DFT results

With r2SCAN+rVV10, we obtain for AgZnBSe3 [Cc] a volume per atom of 19.5 A^3/atom.